First-principles data

1. ordered Hf0.5Ti0.5Ga2 (space group #119), (116) surface plane: r²SCAN electron work function 4.37 eV
2. ThZnSi2 (space group #164), (0001) surface plane: r²SCAN electron work function 4.69 eV
3. HfCu4Ag (space group #216), (100) surface plane: r²SCAN electron work function 4.50 eV
4. Ti4TaGe3 (space group #140), (001) surface plane: r²SCAN electron work function 3.80 eV
5. NiPd4Al (space group Cmmm), (131) surface: r²SCAN electron work function 4.75 eV
6. InTi4N3 (space group #194), (10-12) surface plane: r²SCAN electron work function 3.28 eV
7. MgRh2Ga (space group #123), (110) surface plane: r²SCAN electron work function 4.41 eV
8. LiTa3Os4 (space group #123), (112) surface plane: r²SCAN electron work function 4.79 eV